Simulation summary

* V_O in a-InGaZnO$_{4}$ (cooling rate 3 K/ps), 168-atom sample no. 6: HSE06 + transition-state theory with r2SCAN prefactors (remark: a learned potential made the glass; not checked against measurements) log10 of the defect's diffusivity in cm²/s (charge +2, at 100 °C) -20.8, log10 of the defect's diffusivity in cm²/s (charge +2, at 200 °C) -16.7, log10 of the defect's diffusivity in cm²/s (charge +2, at 300 °C) -14.0, log10 of the defect's diffusivity in cm²/s (charge +2, at 400 °C) -12.2